Crystal; Symmetry; Method; Share of the lattice thermal conductivity that is tunnelling between modes in r2SCAN at 300 K [%]; Ratio of the best direction's lattice thermal conductivity to the worst's at 300 K by the Boltzmann equation in r2SCAN; Lattice thermal conductivity in its worst direction at 300 K by the Boltzmann equation in r2SCAN [W/(m K)]; Mean width of the phonons, as a share of their frequency, in r2SCAN at 300 K [%]; Mean lattice thermal conductivity at 300 K by the Boltzmann equation in r2SCAN [W/(m K)]
AsIn3Se4Zn; P1; Boltzmann equation in r²SCAN; 1.29; 1.24; 4.69; 1.0; 5.26